Q: What does DFT (PBE) give for LaFePS (P4/nmm, no. 129) (remark: doubtful: it includes the strain energy of another functional's geometry)?
A: The formation energy is -1.07 eV per atom.

Task: estimate the PET-OMat-S (machine-learned potential) result for NiCuAl (Imm2, no. 44).
Answer: formation energy -0.35 eV per atom

Q: What does DFT (PBE) give for Y₂InN₃ (C2/m, no. 12)?
A: The formation energy is -1.05 eV per atom.

Task: estimate the PET-OMat-S+D3(BJ) (machine-learned potential) result for ordered CdS₀.₅Se₀.₅ (P3m1, no. 156).
Answer: formation energy -0.61 eV per atom

Q: What does WC give for TlGa3AlSb5 (R3m) (remark: doubtful: it includes the strain energy of another functional's geometry)?
A: The formation energy is -0.04 eV per atom.

Task: estimate the DFT (PBE) result for Hf₂NbMoSi₄ (Pmmm, no. 47).
Answer: formation energy -0.28 eV per atom

Task: estimate the PBE+D3(BJ) result for ordered In₀.₇₅Ga₀.₂₅P (P3m1, no. 156) (remark: doubtful: it includes the strain energy of another functional's geometry).
Answer: formation energy -0.20 eV per atom

Task: estimate the DFT (PBE) result for CdSn₂CuO₄ (Imm2, no. 44).
Answer: formation energy -0.91 eV per atom